Calculated properties

| Crystal | Functional | Remark | Result |
|---|---|---|---|
| I4/mmm NbPd3(001) on Fm-3m CaS(100) | r²SCAN+rVV10 with HSE06 band edges | this method failed a lab check: a barrier's change between two metals on one substrate | n-type SBH 0.592 eV; p-type SBH 2.80 eV |
| P6/mmm HfB2(10-11) on I-42d AgInS2(101) | r²SCAN+rVV10 with HSE06 band edges | this method failed a lab check: a barrier's change between two metals on one substrate | n-type SBH 0.137 eV; p-type SBH 1.32 eV |
| Fm-3m Pb(100) on R-3 ZnTiO3(10-14) | r²SCAN+rVV10 with HSE06 band edges | this method failed a lab check: a barrier's change between two metals on one substrate | n-type SBH 0.865 eV; p-type SBH 3.90 eV |
| monoclinic TaSb2(10-1) on cubic Rb2TeCl6(111) | r²SCAN+rVV10 with HSE06 band edges | this method failed a lab check: a barrier's change between two metals on one substrate | n-type SBH 1.26 eV; p-type SBH 1.82 eV |
| fcc Ag(110) on orthorhombic LaScO3(001) | r²SCAN+rVV10 with HSE06 band edges | this method failed a lab check: a barrier's change between two metals on one substrate | n-type SBH 2.99 eV; p-type SBH 2.85 eV |
| tetragonal NbP(001) on hexagonal ScAl3C3(10-10) | r²SCAN+rVV10 with HSE06 band edges | this method failed a lab check: a barrier's change between two metals on one substrate | n-type SBH 0.454 eV; p-type SBH 0.276 eV |
| hcp Os(10-10) on grossite CaAl4O7(100) | r²SCAN+rVV10 with HSE06 band edges | this method failed a lab check: a barrier's change between two metals on one substrate | n-type SBH 1.91 eV; p-type SBH 3.97 eV |
| Sn(100) bonded to ZnO(10−10) | r²SCAN+rVV10 with HSE06 band edges | - | n-type SBH -0.211 eV |